Calculated properties

When butanethiol adsorbed on hydroxylated monoclinic HfO₂(1̄11) surface with 2.3 terminal and 2.3 bridging OH groups per nm² (1.31 nm² cell) is calculated with ωB97M-V//r²SCAN+rVV10 (remark: not checked against measurements), the adsorption energy of the intact molecule, negative when bound is -1.27 eV.